First-principles data

RPBE run on isolated Co adatom on Co(0001) with in-surface In at a concentration of 1/4 ML (remark: the added element's arrangement is assumed) finished: distance to the closest Co atom at the transition state for the easiest surface hop = 2.15 Å, Δz from the clean surface's topmost atom, at the saddle point of the hop with the lowest activation energy = 0.97 Å, q_Bader at the saddle point of the easiest hop = 0.03 e, adatom spin moment magnitude (Hirshfeld) at the lowest-barrier hopping saddle point = 1.93 μB